Calculated properties

r2SCAN+rVV10 gives ordered CdSnSb1.5P0.5 (C2) an elastic constant (C11) of 77.8 GPa, an elastic constant (C12) of 39.0 GPa, an elastic constant (C13) of 29.6 GPa, an elastic constant (C22) of 69.6 GPa, an elastic constant (C23) of 40.3 GPa and an elastic constant (C33) of 77.4 GPa.

r2SCAN meta-GGA gives NdCu3Ru4O12 (Im-3) an elastic constant (C11) of 401 GPa, an elastic constant (C12) of 156 GPa and an elastic constant (C44) of 75.2 GPa.

r2SCAN meta-GGA gives Bi3ScTi3O12 (Pc) an elastic constant (C11) of 133 GPa, an elastic constant (C12) of 80.5 GPa, an elastic constant (C13) of 59.9 GPa, an elastic constant (C22) of 246 GPa, an elastic constant (C23) of 50.3 GPa and an elastic constant (C33) of 189 GPa.

r2SCAN+U+rVV10 gives CdI2-type cobalt(IV) oxide an elastic constant (C11) of 337 GPa, an elastic constant (C12) of 109 GPa, an elastic constant (C13) of 18.3 GPa, an elastic constant (C33) of 47.2 GPa, an elastic constant (C44) of 11.7 GPa and an elastic constant (C14) of -5.9 GPa.

r2SCAN+rVV10 predicts that LaBi3 (I4/mmm) has an elastic constant (C11) of 79.8 GPa, an elastic constant (C12) of 76.7 GPa, an elastic constant (C13) of 35.4 GPa, an elastic constant (C33) of 73.8 GPa, an elastic constant (C44) of 9.9 GPa and an elastic constant (C66) of 39.0 GPa.

r2SCAN meta-GGA gives Y2OsB6 (Pbam) an elastic constant (C11) of 468 GPa, an elastic constant (C12) of 60.4 GPa, an elastic constant (C13) of 109 GPa, an elastic constant (C22) of 499 GPa, an elastic constant (C23) of 92.5 GPa and an elastic constant (C33) of 443 GPa.

r2SCAN meta-GGA gives Cu5P (Cmmm) an elastic constant (C44) of 54.8 GPa, an elastic constant (C55) of 69.7 GPa and an elastic constant (C66) of 61.6 GPa.

r2SCAN+rVV10 predicts that PtTi3S8 (R-3m) has an elastic constant (C11) of 130 GPa, an elastic constant (C12) of 27.3 GPa, an elastic constant (C13) of 11.7 GPa, an elastic constant (C33) of 38.8 GPa, an elastic constant (C44) of 6.5 GPa and an elastic constant (C14) of 1.1 GPa.

r2SCAN meta-GGA predicts that Sr2Al2Ge3 (C2/m) has an elastic constant (C11) of 101 GPa, an elastic constant (C12) of 22.5 GPa, an elastic constant (C13) of 27.2 GPa, an elastic constant (C22) of 91.9 GPa, an elastic constant (C23) of 37.8 GPa and an elastic constant (C33) of 96.5 GPa.

r2SCAN meta-GGA gives BaIrO4 (P-1) an elastic constant (C24) of 11.0 GPa, an elastic constant (C25) of -3.0 GPa, an elastic constant (C26) of -12.5 GPa, an elastic constant (C34) of 17.3 GPa, an elastic constant (C35) of -7.0 GPa and an elastic constant (C36) of 6.5 GPa.

r2SCAN+rVV10 gives C3H6Cl4CuN2O (P21/c) an elastic constant (C44) of 4.0 GPa, an elastic constant (C55) of 4.3 GPa, an elastic constant (C66) of 14.3 GPa, an elastic constant (C15) of 1.1 GPa, an elastic constant (C25) of 1.7 GPa and an elastic constant (C35) of 0.3 GPa.

r2SCAN meta-GGA predicts that LaSc2Mg (Immm) has an elastic constant (C44) of 12.3 GPa, an elastic constant (C55) of 47.7 GPa and an elastic constant (C66) of 41.1 GPa.

r2SCAN+rVV10 gives CsLuCdTe3 (Cmcm) an elastic constant (C11) of 54.0 GPa, an elastic constant (C12) of 13.5 GPa, an elastic constant (C13) of 10.8 GPa, an elastic constant (C22) of 28.4 GPa, an elastic constant (C23) of 9.8 GPa and an elastic constant (C33) of 67.2 GPa.

r2SCAN meta-GGA gives Sc4InBiN2 (P-6m2) an elastic constant (C11) of 208 GPa, an elastic constant (C12) of 71.2 GPa, an elastic constant (C13) of 52.8 GPa, an elastic constant (C33) of 201 GPa and an elastic constant (C44) of 54.8 GPa.

r2SCAN+U gives Ca2ScMoO6 (C2/m) an elastic constant (C44) of 73.5 GPa, an elastic constant (C55) of 108 GPa, an elastic constant (C66) of 73.9 GPa, an elastic constant (C15) of -2.2 GPa, an elastic constant (C25) of -22.7 GPa and an elastic constant (C35) of -13.5 GPa.

r2SCAN meta-GGA predicts that Ca3MgAg (P21/m) has an elastic constant (C46) of 1.6 GPa.